DFT results

Compound; Symmetry; Functional; Mean atomic volume [Å3/atom]
Zr3Co2RuSb3; #119; r²SCAN; 19.4